Calculations on an ordered alloy with B on 1 of 16 Si sites in Si (Fd-3m) (neutral Si15B cell of symmetry F-43m, in shear on (111) along [11-2], other stresses relaxed) with r2SCAN yield a strain normal to the shear plane at 21% shear strain of -0.2 %, a strain normal to the shear plane at 24.5% shear strain of -0.2 %, a strain normal to the shear plane at 28% shear strain of -0.4 %, a strain normal to the shear plane at 31.5% shear strain of -0.5 %, a strain normal to the shear plane at 35% shear strain of -0.7 % and a strain normal to the shear plane at 38.5% shear strain of -1.0 %.